First-principles data

Si(CH3)3(OC(CH3)(CHC(CH3)(O))) adsorbed on Pt(111) was studied in rev-vdW-DF2, where its minimum adsorbate–surface O–Pt distance equals 2.17 Å, its minimum adsorbate–surface C–Pt distance equals 2.12 Å, its longest C-C bond length in the adsorbate equals 1.54 Å, its longest C–O bond in the adsorbed species equals 1.37 Å, its internal O-Si bond length of the adsorbate equals 1.69 Å and its longest Si–C bond in the adsorbed species equals 1.88 Å.